Simulation summary

Calculations on W2AlSi3 in P4mm with DFT (r2SCAN) (remark: metallic, and in good metals electrons carry most of the heat) yield an electronic thermal conductivity by Wiedemann Franz at 300 K of 30 W/(m K), a bulk over shear modulus of 1.37, a longitudinal sound speed of 6.67 km/s, a transverse sound speed of 4.06 km/s, a mean sound speed of 4.48 km/s, a Debye temperature of 556 K and a minimum lattice thermal conductivity of 1.4 W/(m K).

Calculations on Al₃Ca₂ in Fdd2 with DFT (r2SCAN) (remark: metallic, and in good metals electrons carry most of the heat) yield an electronic thermal conductivity by Wiedemann Franz at 300 K of 12 W/(m K), a bulk over shear modulus of 1.53, a longitudinal sound speed of 6.32 km/s, a transverse sound speed of 3.73 km/s, a mean sound speed of 4.14 km/s, a Debye temperature of 424 K and a minimum lattice thermal conductivity of 0.91 W/(m K).

Calculations on Ge₂LaPd in Cmcm with DFT (r2SCAN) (remark: metallic, and in good metals electrons carry most of the heat) yield an electronic thermal conductivity by Wiedemann Franz at 300 K of 25 W/(m K), a bulk over shear modulus of 2.30, a longitudinal sound speed of 4.47 km/s, a transverse sound speed of 2.35 km/s, a mean sound speed of 2.62 km/s, a Debye temperature of 282 K and a minimum lattice thermal conductivity of 0.67 W/(m K).

With DFT (r2SCAN), we obtain for Zr4InC2S in P-6m2 (remark: metallic, and in good metals electrons carry most of the heat) an electronic thermal conductivity by Wiedemann Franz at 300 K of 36 W/(m K), a bulk over shear modulus of 1.40, a longitudinal sound speed of 6.55 km/s, a transverse sound speed of 3.96 km/s, a mean sound speed of 4.37 km/s, a Debye temperature of 507 K and a minimum lattice thermal conductivity of 1.2 W/(m K).

With DFT (r2SCAN), we obtain for Zr4InC2Se in P-6m2 (remark: metallic, and in good metals electrons carry most of the heat) an electronic thermal conductivity by Wiedemann Franz at 300 K of 39 W/(m K), a bulk over shear modulus of 1.40, a longitudinal sound speed of 6.27 km/s, a transverse sound speed of 3.79 km/s, a mean sound speed of 4.19 km/s, a Debye temperature of 481 K and a minimum lattice thermal conductivity of 1.1 W/(m K).

Calculations on Y2NiCu in Amm2 with DFT (r2SCAN) (remark: metallic, and in good metals electrons carry most of the heat) yield an electronic thermal conductivity by Wiedemann Franz at 300 K of 30 W/(m K), a bulk over shear modulus of 3.18, a longitudinal sound speed of 4.23 km/s, a transverse sound speed of 1.99 km/s, a mean sound speed of 2.24 km/s, a Debye temperature of 243 K and a minimum lattice thermal conductivity of 0.61 W/(m K).

With DFT (r2SCAN), we obtain for EuPd2P2 in I4/mmm (remark: metallic, and in good metals electrons carry most of the heat) an electronic thermal conductivity by Wiedemann Franz at 300 K (PBEsol) of 35 W/(m K), a bulk over shear modulus of 2.24, a longitudinal sound speed of 4.83 km/s, a transverse sound speed of 2.56 km/s, a mean sound speed of 2.86 km/s, a Debye temperature of 330 K and a minimum lattice thermal conductivity of 0.83 W/(m K).

With DFT (r2SCAN), we obtain for V5RhSi2 in P-4m2 (remark: metallic, and in good metals electrons carry most of the heat) an electronic thermal conductivity by Wiedemann Franz at 300 K of 17 W/(m K), a bulk over shear modulus of 1.72, a longitudinal sound speed of 7.66 km/s, a transverse sound speed of 4.38 km/s, a mean sound speed of 4.87 km/s, a Debye temperature of 621 K and a minimum lattice thermal conductivity of 1.7 W/(m K).